Within RPBE, the (11-20) surface of GaAlN2 [P3m1] (7.9 Å film) is found to have an ionization potential of 5.56 eV.
Within DFT (PBEsol), the delta′-NbN (10-10) surface (10.3 Å thick film) is found to have a work function of 3.79 eV. Experiment gives NbN (phase not stated) a work function of 3.92 eV.
the Si2CGe (11-20) surface [P3m1] (8.5 Å thick film) was studied in DFT (LDA), where its density of states within about 0.2 eV of the Fermi level equals 0.183 states/eV per atom.
I-site Te (Te_I) in a sheet of ZrPI (doped with 6.25% tellurium) was studied in r2SCAN+rVV10 (remark: doubtful), where its work function equals 6.67 eV.
A free-standing 2D crystal of BiTeI [P3m1] (1 ML) was studied in r2SCAN+SOC (remark: doubtful), where its electron affinity equals 5.09 eV.
Ge4STeSe2 [Pm] was studied in rev-vdW-DF2, where its volume equals 25.1 Å³ per atom.
Within DFT (PBE), a neutral missing Mg atom (v_Mg) (site 1 of 2) in ordered Mg0.75Zn0.25O [R-3m] (supercell of 32 atoms) is found to have a mean outward shift of the defect site's first shell of neighbours of 0.132 Å and a largest shift of a host atom of 0.162 Å.
H4MgCdO4 [C2/m] was studied in vdW-DF-C09, where its mean electron effective mass equals 0.35 electron masses.
Within DFT (PBE), MgAgAs-type TiPtGe is found to have a formation energy of -0.87 eV per atom.
Within MACE-MPA-0 (machine-learned potential), InAlO3 [R3c] is found to have a bulk modulus of 167 GPa.
Te-site As (As_Te) in a sheet of Sb2Se2Te (doped with 25% arsenic) was studied in PBEsol+D3(BJ), where its work function equals 5.49 eV.
Within DFT (PBE), a neutral missing O atom (v_O) (site 1 of 6) in CdZn5O6 [P3m1] (36-atom supercell, referenced to the pure elements) (remark: doubtful) is found to have a formation energy of 3.27 eV.